First-principles data

With rev-vdW-DF2, we obtain for the reaction Al(C2H5)2(acac)* → Al(C2H5)2* + acac* on Al/Ir-terminated IrAl(110) (acac: acetylacetonate) (remark: this method missed its lab check; a bond is so stretched that an adsorbate may be little more than its pieces; the barrier may be far too high, as the path may not begin at the reactant's lowest pose) an activation energy from the adsorbed reactant of 0.87 eV. Calculations on germanium (space group Fd-3m) substitutionally doped with aluminum to 2.0×10²⁰ atoms/cm³ (0.463 atomic percent) (r2SCAN cell size and shape kept as before doping, periodically spaced neutral dopants, local point group -43m) with DFT-r2SCAN (remark: not checked against measurements) yield an average first-shell distance around aluminum of 2.451 angstrom, a displacement Δr of Al relative to the host lattice site of 0.00 angstrom and a mean nearest-neighbour distance at the substitution site in the pristine host of 2.458 angstrom. With ωB97X-D3(BJ), we obtain for gaseous SnClI2 (name: chlorodiiodotin) a zero-point energy of 0.064 eV. With ωB97M-V//ωB97X-D3(BJ), we obtain for the Cd + F dissociation channel of the isolated CdF molecule (remark: not checked against measurements) a BDE at 0 K of 2.59 eV. Calculations on a Si atom (bonded to 1 H at 1.52 Å and 4 N at 1.80 to 1.92 Å; bonded to the added H; 1.5 Å into the amorphous Si3N4 from the interface) at interstitial H (charge -1; 1.1 Å into the amorphous Si3N4 from the interface) in a stack of Si3N4-on-silicon system with (001) substrate orientation with PBEsol ΔSCF on HSE06 geometries (remark: atoms' shifts narrowly missed their lab check; one small model of the interface; the frozen core made Si's shifts 12% too large in test molecules; includes this model's interface dipole) yield a Si 2p BE shift (zero at the mean line inside defect-free Si) of 1.11 eV, a silicon 2p chemical shift excluding final-state screening, referred to the average photoemission line inside the Si without the defect of 0.15 eV and a final-state shift ΔEFS(Si 2p) from the mean line inside defect-free Si of 0.96 eV. With DFT-r2SCAN, we obtain for a Zn atom (bonded to 4 O; 3.09 Å from the defect) at interstitial H (charge +1; as a hydroxyl; nearest metals Ga at 2.5 Å, Zn at 2.6 Å, Zn at 2.7 Å, In at 2.7 Å and Zn at 3.1 Å) in non-crystalline InGaZnO4 (remark: not checked against measurements; a learned potential made the glass; without the cell's charged background, about 0.2 eV higher per unit of positive charge; with the core hole its sign may differ) an initial-state Zn 1s core-level binding energy shift relative to the Zn average in the defect-free film of 0.08 eV and an initial-state chemical shift of the Zn 1s XPS binding energy from the same atom's defect-free value of 0.13 eV. With ωB97M-V//r2SCAN+rVV10, we obtain for the reaction O-H* + Ru(PhEt)(Et-chd) → O-Ru(PhEt)(Et-chd·H)* (Ru(PhEt)(Et-chd) = (1-ethyl-1,4-cyclohexadiene)(ethylbenzene)ruthenium) on amorphous HfO2 with 6.7 OH/nm² (simulation cell cross-section 1.19 nm²) (remark: not checked against measurements; a structure isn't fully relaxed; one patch of a glass that a learned potential made) a ΔE, separated reactants → adsorbed products of -1.01 eV. Calculations on the gas-phase ion-pair formation e⁻ + HCl → Cl⁻ + H⁺ + e⁻ with B2GP-PLYP-D3(BJ)//ωB97X-D3(BJ) (remark: not checked against measurements) yield a thermodynamic threshold energy at 0 K of 14.32 eV. With rev-vdW-DF2//r2SCAN+rVV10, we obtain for the reaction N-H* + Ru(EtCp)(dmpd) → N-Ru(EtCp)* + Hdmpd (first ligand exchange; dmpd = 2,4-dimethylpentadienyl) on β-Si3N4(0001) with 6.0 NH2 and 6.0 NH per nm² (1.50 nm² cell) (remark: r2SCAN+rVV10 missed its lab check on barriers) a barrier height referenced to the adsorbed state of 1.81 eV, an apparent barrier referenced to separated reactants of 1.18 eV, a backward barrier from the adsorbed products of 0.42 eV and a ΔE‡_overall, largest rise from any state to a subsequent one, desorption step included of 1.89 eV. With r2SCAN with HSE06 band edges, we obtain for a Cu interstitial in zircon-type ZrSiO4 (remark: a lower state may be missing; the carriers may be the host's own) a zero-phonon line for electron capture in charge state +2 of 4.37 eV, a lattice relaxation energy for electron capture by the +2 charge state of 1.29 eV, a mean phonon energy of the q → q − 1 electron-capture transition with q = +2 of 67 meV, a classical electron capture barrier for charge state +2 of 1.84 eV and an emission FWHM at 300 K for electron capture in charge state +2 of 0.75 eV. With ωB97M(2)//PBE0-D3(BJ), we obtain for the gas-phase reaction Hf(OEt)4 → Hf(OH)(OEt)3 + C2H4 (remark: not checked against measurements) a one-step enthalpic barrier at 298 K of 274.5 kJ mol⁻¹. With HISS, we obtain for a P monovacancy in zinc-blende InP (spin-polarized, total moment 1 μB at charge state +2 and 0 μB at charge state +1) (remark: one charge is never the lowest (negative U); one vibration describes it poorly; other motions may carry the capture; from an extrapolated curve; such barriers missed their lab check, and real ones can be far lower) a Marcus barrier for conduction-band electron capture by the +2 charge state of 0.15 eV. With PBEsol on r2SCAN geometries, we obtain for one impact of a neutral 6.8 eV Xe atom on bare (111) face of Pt (polar angle of incidence 45°, impact parameters of 1.84 Å and 1.91 Å with respect to two first-layer Pt atoms, surface temperature 0 K, evaluated when the force on the projectile peaks) (remark: not checked against measurements; one trajectory, not a mean) a P.E. w.r.t. the resting slab and a non-interacting projectile of 1.57 eV. With HSE06 on r2SCAN geometries, we obtain for a Zn atom (bonded to 4 O; 2.52 Å from the defect) at interstitial H (charge -1; as a hydroxyl; nearest metals Zn at 2.3 Å, Zn at 2.5 Å, In at 2.5 Å, In at 2.8 Å and Ga at 3.0 Å) in non-crystalline In–Ga–Zn oxide with [In]:[Ga]:[Zn] = 3:1:1 (remark: such values missed their lab check; a learned potential made the glass; metals trap two of the electrons, and in HSE06 such forms are almost never as stable as charge +1; includes a lasting rearrangement of the glass) a QCC C_Q for Zn-67 of 29.4 MHz. With a collision-limit estimate on PBE0-D3(BJ), we obtain for the gas-phase reaction Ti(NMe2)3(OtBu) → Ti(NMe2)3 + OtBu (remark: not checked against measurements) a log10 of an upper bound on the high-pressure rate constant in s⁻¹ at 200 °C of -28.3, a log10 of an upper bound on the high-pressure rate constant in s⁻¹ at 300 °C of -20.0 and a log10 of an upper bound on the high-pressure rate constant in s⁻¹ at 400 °C of -14.1. With HISS, we obtain for a Si dangling bond (backed by three Si, a centre of the Pb family) with added H near the interface of (110) silicon with a SiO2 overlayer (0.9 angstroms inside the silicon from interface 2) (remark: one site in one model; a lower structure may be missing; the same calculation in HSE06 missed its lab check) a passivation energy relative to H2 molecules (negative if exothermic) with the Fermi level at Si midgap of -1.11 eV. Calculations on antipolar o-HfO2 (Pbca) with 3.12% Ca cation substitution compensated by 1.56% vacancies on the O sublattice (zero pressure, one Hf31CaO63 SQS) with HSE06 on r2SCAN+rVV10 geometries (remark: not checked against measurements) yield a highest occupied level relative to that of the polar Pca2_1 phase, aligned at the anions of -0.09 eV and a conduction band edge relative to that of the polar Pca21 phase, with levels aligned at the anions of 0.15 eV. With transition-state theory on RPBE, we obtain for a single Ru adatom on Co(0001) with Pb in a quarter of its top layer (remark: not checked against measurements; the adatom is metastable, as it's lower once it enters or rearranges the surface; the added element's arrangement is assumed; the prefactor is assumed, and may be tenfold off) an exchange rate per path with a surface atom at 25 °C of 1.6e-06 s⁻¹, an exchange rate per path with a surface atom at 100 °C of 0.0072 s⁻¹, an exchange rate per path with a surface atom at 250 °C of 100 s⁻¹ and an exchange rate per path with a surface atom at 400 °C of 21000 s⁻¹. With r2SCAN + spin-orbit coupling + Boltzmann transport with a constant mean free path, we obtain for β-Ta2N (relaxed using the r2SCAN functional) (remark: not checked against measurements) an orbital MR (B ⊥ I, Bλ = 100 T nm, three-axis average) of 0.38 %, an orbital MR (B ⊥ I, Bλ = 1000 T nm, three-axis average) of 23 %, a relative resistivity change from orbital motion in a longitudinal magnetic field, averaged over three axes at Bℓ = 100 T nm of 0.17 % and a relative resistivity change from orbital motion in a longitudinal magnetic field, averaged over three axes at Bℓ = 1000 T nm of 9.6 %. With HSE06 + Boltzmann transport with a constant mean free path, we obtain for L12 TiPd3 in Pm-3m (r2SCAN structure) (remark: the same calculation in r2SCAN missed its lab check; the mean Hall coefficient's sign depends on the scattering that is assumed) an ordinary Hall effect (OHE) coefficient at 295 K (weak field, negative for electrons) of -12.1 ×10⁻¹⁰ m³/C. Calculations on the dissociation of adsorbed Co(PF3) into adsorbed Co and adsorbed PF3 on the Si-terminated CoSi2(111) surface with r2SCAN+rVV10//rev-vdW-DF2 (remark: this method puts whole depositions too far uphill) yield a ΔEr (each adsorbed species calculated separately) of 0.17 eV. With PBE0-D3(BJ)//ωB97X-D3(BJ), we obtain for gaseous CoCl2(NH2) (name: amidodichlorocobalt) (remark: not checked against measurements; not a one-electron transition, so may not be a spectrum's first strong band) an anion VDE of 3.63 eV. With RPBE at r2SCAN's lattice, we obtain for C incorporated on the O sublattice neighboring La incorporated on the Al sublattice in sapphire (Al2O3) (charge 0, C1 symmetry, local vibrational mode: the 2nd highest of 2, mainly a stretch of Al-C) (remark: its lab check passed, but had no case like this; may lie within the host's longitudinal optical band) a wave number within the harmonic approximation of 880 1/cm. Calculations on an In atom (with a share of the trapped electrons; neighbours O at 2.13, 2.13, 2.22, 2.52 and 2.63 Å; nearest metal In at 3.15 Å; 1.77 Å from the defect) at an O vacancy (charge 0; the missing O was bonded to 3 In; nearest metals In at 1.8 Å, In at 1.8 Å, In at 2.1 Å, Ga at 3.6 Å and Zn at 3.7 Å) in non-crystalline In–Ga–Zn oxide with [In]:[Ga]:[Zn] = 3:1:2 with HSE06 on r2SCAN geometries (remark: such values missed their lab check, which had only other elements; a learned potential made the glass) yield a C_Q (e²qQ/h) of ¹¹⁵In of 189 MHz and a ηQ of 0.72. With B3LYP-D4/C-PCM, we obtain for the fourth transition state in the aqueous cleavage of the Si-N bond of Si(NH2)3-NHSiH3 (a cluster model of silicon nitride) by water (helped by ethylenediamine) (3 further explicit waters, etchant at 1 mol/L, associative path; at this point: H transfer) a Si(central)–N(leaving) bond length of 1.922 angstrom and an imaginary frequency magnitude of 1124 1/cm. Calculations on the solid phase of La(C5H5)3 (molecules joined by long bonds, space group P21/c, 8 formula units per primitive cell, hypothetical packing copied from the Ho analogue) with rev-vdW-DF2 yield a D_calc of 1.870 g/cm^3 and a lattice parameter along the unique axis of 14.331 angstrom. With r2SCAN+rVV10//rev-vdW-DF2, we obtain for HI on the Al/Ni-terminated (110) surface of NiAl (remark: the same calculation in rev-vdW-DF2 missed its lab check on binding energies; some starts fell apart, so it may be short-lived) a harmonic-oscillator adsorption free energy at 10 Pa, 200 °C of 0.58 eV, a harmonic-oscillator adsorption free energy at 10 Pa, 300 °C of 0.78 eV and a harmonic-oscillator adsorption free energy at 10 Pa, 400 °C of 0.98 eV. With r2SCAN ΔSCF on r2SCAN+rVV10 geometries, we obtain for an O atom (in C6H19N3OTa; bonded to H and Ta; accepting 2 H bonds from O, donating an H bond to O) of the adsorbed product of the step O-Ta(NMe2)4* + H2O → O-Ta(NMe2)3(OH)* + HNMe2 (earlier: Ta(NMe2)5 binds at O-H and loses NMe2 as HNMe2) on α-cristobalite SiO2(101) surface with 4.9 single silanol groups per nm² (coverage 0.61 × 10¹⁴ cm⁻²) (remark: its lab check passed, but had no case like this; the product may have lower forms) a BE(O 1s) relative to E_vac of the surface prior to adsorption (single-line experimental calibration) of 536.82 eV, an O 1s relative binding energy (substrate line set to zero) of -1.15 eV, an O 1s core-level shift excluding final-state screening, relative to the same line of the substrate of -0.55 eV and a final-state relaxation term in BE(O 1s) − BE(substrate O 1s) of -0.60 eV. Calculations on Li incorporated on the In sublattice in bixbyite In2O3 (24d site, 6-fold O coordination, mean distance 2.19 Å) with DD-RSH-CAM (remark: this charge state isn't settled) yield a dNN(Li–O) at q = 0 of 2.10 angstrom, a magnitude of the Li displacement from its lattice site for defect charge 0 of 0.18 angstrom, a dNN(Li–O) at q = -1 of 1.94 angstrom, a magnitude of the Li displacement from its lattice site for defect charge -1 of 0.30 angstrom, a dNN(Li–O) at q = -2 of 2.13 angstrom and a magnitude of the Li displacement from its lattice site for defect charge -2 of 0.10 angstrom. Calculations on YNi2B2 in C2/c (r2SCAN structure, axes b < c < a) with PBEsol + Boltzmann transport with a constant mean free path (remark: the same calculation in r2SCAN missed its lab check; so anisotropic that a polycrystal's value can lie far from the mean) yield a directional mean of the ordinary Hall coefficient for ωcτ ≪ 1 at 295 K (RH < 0 for electrons) of 0.503 ×10⁻¹⁰ m³/C. Calculations on gaseous AuMe2⁺ (cation of: dimethylgold) with ωB97M-V//ωB97X-D3(BJ) yield a spin multiplicity of the ground state of 1. With CCSD(T)//ωB97X-D3(BJ), we obtain for gaseous RuO (name: ruthenium monoxide) a first vertical ionization energy of 8.56 eV.